Simulation summary

compound & symmetry & system & functional & remark & result \\
\hline
Sn5La2 & #10 & K_La (12-fold site), substituted fraction x = 1/8 & PBEsol & doubtful & substitution energy 2.43 eV \\
IrNiCu2 & P4mm & (110) surface, 9.2 Å film & HSE06 & - & E_vac − EF 4.87 eV \\
In2Ga2S5Se & C2 & (100) surface, 18.6 Å film & r2SCAN & doubtful: two programs disagree under PBEsol & E_surf 0.05 J m-2 \\
B2 PdMn & - & Fe_Mn, substituted fraction x = 1/16 & PBEsol & - & substitution energy 0.47 eV \\
CaCoSb2 & - & (101) film, about 8 Å thick (on the ordered crystal's own axes) & PBEsol & - & E_vac − EF 4.22 eV \\
rock-salt plutonium monoantimonide (001) surface & - & film thickness 6.2 Å & HSEsol & - & electronic DOS in a window of about ±0.2 eV centered on the Fermi energy 0.092 states/eV per atom; spin polarisation of the electronic states near the Fermi level 73.99 %; maximum spin magnetic moment on a single atom 4.885 Bohr magnetons \\
Ga3AlP2Sb2 & Pm & - & HSE06 & - & length of lattice vector a 6.703 angstrom; b lattice parameter 4.083 angstrom; c 7.099 angstrom; calculated density 4.629 g/cm³; mean NN distance 2.436 angstrom; mean Sb–neighbor distance (4 nearest neighbors) 2.612 angstrom \\
Hf6CN2 (11-20) surface & #162 & film thickness 11.1 Å & vdW-DF3-opt2 & - & calculated Eg 0.00 eV \\
LiK2Sb & #63 & Zn_Li, substituted fraction x = 1/8 & mBEEF & doubtful: the moment doesn't fit the electron count, so bands are partly filled on this k-mesh & total spin moment ms of the cell 0.750 Bohr magnetons; maximum spin magnetic moment on a single atom 0.059 Bohr magnetons \\
W3TaS5Se3 & #1 & neutral V_Se (site 1 of 3), 24-site supercell & rev-vdW-DF2 & - & electronic DOS in a window of about ±0.4 eV centered on the Fermi energy 0.322 states/eV per atom \\
AlIn2N2As (100) surface & #44 & film thickness 9.2 Å & PBEsol & - & conduction band minimum below the vacuum level 4.66 eV \\
calcium metavanadate & #15 & - & r2SCAN+D3(BJ) & - & calculated Eg (direct) 3.548 eV \\